## ordered Sn₀.₁₂₅Si₀.₈₇₅ (Amm2, no. 38), neutral silicon-on-tin antisite (Si_Sn), 32-atom cell, Sn-rich
DFT-LDA results
remark: doubtful: it includes the strain energy of another functional's geometry
defect formation enthalpy ΔH_f: -0.7 eV

## GeS (R3m, no. 160), neutral hydrogen in an interstitial position (Hᵢ), 32-atom cell, Ge-rich
DFT (PBEsol) results
defect formation enthalpy ΔH_f: 1.4 eV

## AuCu₂ (P-3m1, no. 164), neutral gold vacancy defect (Vac_Au), 27-atom cell, Cu-rich
PET-OMat-S (machine-learned potential) results
defect formation enthalpy ΔH_f: 0.6 eV

## Ca₂Mg₄AsN₃ (Cm, no. 8), neutral arsenic vacancy defect (Vac_As), 50-atom cell, from the pure elements
optB88-vdW results
remark: doubtful: it includes the strain energy of another functional's geometry
defect formation enthalpy ΔH_f: 2.7 eV

## B2 MgAu, neutral gold-on-magnesium antisite (Au_Mg), 32-atom cell, Mg-rich
r2SCAN meta-GGA results
remark: doubtful: it includes the strain energy of another functional's geometry
defect formation enthalpy ΔH_f: 2.3 eV

## B2 TiZn (Pm-3m, no. 221), neutral zinc vacancy defect (Vac_Zn), 32-atom cell, Zn-rich
DFT (PBEsol) results
defect formation enthalpy ΔH_f: 2.0 eV

## MgCd₅S₃Te₃ (Pm, no. 6), neutral sulfur vacancy defect (Vac_S) (next to 2 Cd and 2 Mg), 24-atom cell, from the pure elements
DFT (PBEsol) results
remark: doubtful: it includes the strain energy of another functional's geometry
defect formation enthalpy ΔH_f: 3.4 eV

## SnGeTe2 (P4/mmm), neutral Te vacancy (next to 2 Ge and 4 Sn), 32-atom cell, from the pure elements
RPBE results
remark: doubtful
defect formation enthalpy ΔH_f: 1.8 eV

## Bi₅SbSeTe₅ (P3m1, no. 156), neutral bismuth vacancy defect (Vac_Bi) (site 1 of 5), 36-atom cell, from the pure elements
PBEsol+D3 results
remark: doubtful: it includes the strain energy of another functional's geometry
defect formation enthalpy ΔH_f: 1.9 eV

## MgZn₂Te₃ (Pmm2, no. 25), neutral zinc vacancy defect (Vac_Zn) (site 2 of 3), 24-atom cell, from the pure elements
MACE-MPA-0 (machine-learned potential) results
defect formation enthalpy ΔH_f: 2.0 eV

## LaB4C2 (Amm2), neutral La vacancy, 28-atom cell, from the pure elements
DFT (PBE) results
defect formation enthalpy ΔH_f: 1.2 eV

## Si2CGe (P3m1), neutral Li interstitial, 32-atom cell, from the pure elements
DFT (PBE) results
defect formation enthalpy ΔH_f: 1.1 eV

## HfPtSi (F-43m), neutral Si interstitial, 24-atom cell, from the pure elements
PET-OMAD-S+D3(BJ) (machine-learned potential) results
defect formation enthalpy ΔH_f: 2.4 eV

## ordered Hf₀.₂₅Zr₀.₇₅O₂ (Amm2, no. 38), neutral hafnium-on-zirconium antisite (Hf_Zr) (site 1 of 2), 24-atom cell, from the pure elements
MACE-MPA-0 (machine-learned potential) results
defect formation enthalpy ΔH_f: -0.6 eV

## Ga4PAsSb2 (P1), neutral Sb vacancy (site 2 of 2), 32-atom cell, from the pure elements
r2SCAN meta-GGA results
defect formation enthalpy ΔH_f: 2.5 eV

## Hf₃S₅Se (P3m1, no. 156), neutral interstitial selenium (Seᵢ), 36-atom cell, from the pure elements
rev-vdW-DF2 results
remark: doubtful: the cell, or its vacuum, may be too small for this result
defect formation enthalpy ΔH_f: 2.0 eV